Calculated properties

compound & symmetry & theory & mean atomic volume [Å³ per atom] \\
\hline
RbKPdBr2Cl2 & P2/m, No. 10 & r2SCAN & 33.0 \\